First-principles data

We ran RPBE on Br transport along the Σ11 (113)/[1-10] symmetric tilt grain boundary in face-centred cubic Rh (remark: the same calculation in r2SCAN missed its lab check) and found that its migration barrier of the pair of substitutional Br and a vacancy on Rh sites (along [1-10]) is 1.65 eV, its migration barrier of the pair of substitutional Br and a vacancy on Rh sites (along [33-2]) is 2.26 eV, its migration barrier of the Br interstitial or interstitialcy (along [1-10]) is 0.82 eV and its migration barrier of the Br interstitial or interstitialcy (along [33-2]) is 1.26 eV.